Computed values

Q: What does GGA-PBEsol give for Ta2PtSiGe (I4/m, no. 87)?
A: The average DOS within approximately ±0.4 eV of the Fermi level is 0.504 states/eV per atom.

Q: What does DFT-LDA give for Hf2NbTe6 (P-31c, no. 163)?
A: The average DOS within approximately ±0.4 eV of the Fermi level is 0.550 states/eV per atom.

Task: estimate the OFR2 result for Hf5VC6 (C2/m).
Answer: average DOS within approximately ±0.4 eV of the Fermi level 0.272 states/eV per atom

Task: estimate the vdW-DF-C09 result for Bi2Ta2O7 (Fd-3m, no. 227).
Answer: average DOS within approximately ±0.4 eV of the Fermi level 0.519 states/eV per atom

Task: estimate the r2SCAN meta-GGA result for Ca7In3O2 (Cmmm, no. 65) (at 0.5 GPa).
Answer: average DOS within approximately ±0.4 eV of the Fermi level 0.297 states/eV per atom

Q: What does HSEsol give for Ca2ZrPt7P3 (I-4m2, no. 119)?
A: The average DOS within approximately ±0.4 eV of the Fermi level is 0.260 states/eV per atom.

Q: What does r2SCAN meta-GGA give for V2Ni3Zn (P4/mmm, no. 123)?
A: The average DOS within approximately ±0.4 eV of the Fermi level is 0.757 states/eV per atom.

Task: estimate the HISS result for CrTa4NbC6 (P2/m, no. 10).
Answer: average DOS within approximately ±0.4 eV of the Fermi level 0.213 states/eV per atom, degree of spin polarisation around EF -5.67 % and maximum local spin moment 2.634 μ_B

Q: What does GGA-PBEsol give for ScMnSi (Pnma, no. 62) (in the unit cell of ScMnGe)?
A: The average DOS within approximately ±0.4 eV of the Fermi level is 0.860 states/eV per atom and the maximum local spin moment is 2.378 μ_B.

Q: What does r2SCAN meta-GGA give for InPtSi (Pnma, no. 62)?
A: The average DOS within approximately ±0.4 eV of the Fermi level is 0.287 states/eV per atom.

Task: estimate the GGA-PBEsol result for MoCoPt6 (P4/mmm, no. 123) (remark: not the ground state).
Answer: average DOS within approximately ±0.4 eV of the Fermi level 1.224 states/eV per atom and maximum local spin moment 1.964 μ_B

Q: What does GGA-PBEsol give for Ti2W2CoPt3Si8 (C2/m, no. 12) (at 4 GPa)?
A: The average DOS within approximately ±0.4 eV of the Fermi level is 0.452 states/eV per atom.

Task: estimate the TASK result for Ba3Tl2O6 (I4/mmm, no. 139).
Answer: average DOS within approximately ±0.4 eV of the Fermi level 0.050 states/eV per atom

Q: What does GGA-PBEsol give for BaSrCuO2F2 (Cmcm)?
A: The average DOS within approximately ±0.4 eV of the Fermi level is 0.160 states/eV per atom, the Voigt–Reuss–Hill shear modulus is 42.35 GPa, the Young's modulus (Voigt–Reuss–Hill average) is 110.4 GPa, the ν (Hill average) is 0.304, the polycrystalline longitudinal elastic wave velocity vl is 5.191 km/s and the transverse wave speed cT in a polycrystalline solid is 2.757 km/s.

Q: What does GGA-PBEsol give for Fe3Pt2PdNi6 (Pmm2, no. 25) (at 5 GPa)?
A: The average DOS within approximately ±0.4 eV of the Fermi level is 0.937 states/eV per atom, the degree of spin polarisation around EF is -56.55 % and the maximum local spin moment is 3.044 μ_B.

Q: What does GGA-PBEsol give for Ca2FeRu3Si2P2 (Iba2, no. 45)?
A: The average DOS within approximately ±0.4 eV of the Fermi level is 0.537 states/eV per atom and the energy per atom referenced to the C2 atomic arrangement is -0.431 meV atom⁻¹.

Task: estimate the rev-vdW-DF2 result for TiMo2 (P63/mmc, no. 194).
Answer: average DOS within approximately ±0.4 eV of the Fermi level 0.812 states/eV per atom

Q: What does MS-PBEl give for In2BiS4 (Imma) (remark: doubtful: the average over energy may be far from the value at the Fermi level itself, and can even change the other way)?
A: The average DOS within approximately ±0.4 eV of the Fermi level is 0.253 states/eV per atom.

Q: What does HSE06 hybrid DFT give for SrRh2SiGe (Cm, no. 8)?
A: The average DOS within approximately ±0.4 eV of the Fermi level is 0.234 states/eV per atom.

Q: What does r2SCAN meta-GGA give for Ti7Ni6 (R-3m, no. 166)?
A: The average DOS within approximately ±0.4 eV of the Fermi level is 1.156 states/eV per atom.

Task: estimate the r2SCAN meta-GGA result for Sb3Ga3P2As4 (P3m1) (remark: doubtful: it relaxed to a cell whose proportions differ from the given one's by over 8%).
Answer: average DOS within approximately ±0.4 eV of the Fermi level 0.269 states/eV per atom

Task: estimate the vdW-DF-cx result for ordered Ba2Zn0.5Cd0.5 (P4/nmm, no. 129).
Answer: average DOS within approximately ±0.4 eV of the Fermi level 0.866 states/eV per atom

Task: estimate the GGA-PBEsol result for SnCd5Se3TeS2 (Cm, no. 8) (in the unit cell of SnGe5Se3TeS2).
Answer: average DOS within approximately ±0.4 eV of the Fermi level 0.120 states/eV per atom

Task: estimate the LAK result for BaSr2RuSb2O6 (P3m1, no. 156) (ε_biax = +3% in the (0001) plane).
Answer: average DOS within approximately ±0.4 eV of the Fermi level 0.297 states/eV per atom

Task: estimate the GGA-PBEsol result for LaFe3Ge2 (P63/mmc, no. 194) (ferromagnetically ordered).
Answer: average DOS within approximately ±0.4 eV of the Fermi level 0.843 states/eV per atom, degree of spin polarisation around EF -20.07 % and maximum local spin moment 2.427 μ_B

Q: What does GGA-PBEsol give for Sb4MnSe8 (R-3m, no. 166) (ε_biax = +1.6% in the (0001) plane)?
A: The average DOS within approximately ±0.4 eV of the Fermi level is 0.409 states/eV per atom, the degree of spin polarisation around EF is 13.66 %, the maximum local spin moment is 3.732 μ_B, the energy difference ΔE with respect to the unstrained lattice is 3.186 meV atom⁻¹ and the average in-plane normal stress (+ tensile, − compressive) is 1.304 GPa.

Task: estimate the vdW-DF result for Ti2Nb4Mo8AlAg (C2/m, no. 12).
Answer: average DOS within approximately ±0.4 eV of the Fermi level 0.998 states/eV per atom

Task: estimate the GGA-PBEsol result for SrLi6Zn4 (P-6m2, no. 187) (in the unit cell of SrMg6Zn4).
Answer: average DOS within approximately ±0.4 eV of the Fermi level 0.501 states/eV per atom, Voigt–Reuss–Hill shear modulus 8.20 GPa, Young's modulus (Voigt–Reuss–Hill average) 21.29 GPa, elastic stiffness constant C11 28.29 GPa, elastic stiffness constant C12 8.44 GPa and elastic stiffness constant C13 15.83 GPa

Task: estimate the r2SCAN meta-GGA result for Zr2Cr2AlC3 (P63/mmc, no. 194) (in the unit cell of Ti2Cr2AlC3).
Answer: average DOS within approximately ±0.4 eV of the Fermi level 0.498 states/eV per atom

Q: What does BEEF-vdW give for TiPtTe4 (P-3m1)?
A: The average DOS within approximately ±0.4 eV of the Fermi level is 0.566 states/eV per atom.

Q: What does HSE06 hybrid DFT give for Zr2TiCo3Cu6 (Fmmm, no. 69) (ε_biax = -0.8% in the (001) plane)?
A: The average DOS within approximately ±0.4 eV of the Fermi level is 0.259 states/eV per atom, the energy difference ΔE with respect to the unstrained lattice is 1.169 meV atom⁻¹ and the average in-plane normal stress (+ tensile, − compressive) is -1.564 GPa.

Q: What does r²SCAN+D3(BJ)-ATM give for Ti9O17 (P-1) (-2% biaxial strain in the (010) plane)?
A: The average DOS within approximately ±0.4 eV of the Fermi level is 0.472 states/eV per atom, the energy difference ΔE with respect to the unstrained lattice is 10.01 meV atom⁻¹ and the average in-plane normal stress (+ tensile, − compressive) is -8.002 GPa.